Simulation summary

| compound | functional | R(Si-N_LG) in the reactant, LG = leaving group [Å] | summed Wiberg-Mayer bond order to the departing ligand | inverse compliance constant of the breaking bond [N/m] | sum of Bader atomic charges over the leaving ligand in the reactant [e] | bond snapping energy (electronic, unrelaxed fragments) [kJ/mol] |
|---|---|---|---|---|---|---|
| the gas-phase reaction Si(NMe2)(OMe)3 → Si(OMe)3 + NMe2 | PBE0-D3(BJ) | 1.698 | 0.84 | 461 | -0.77 | 426 |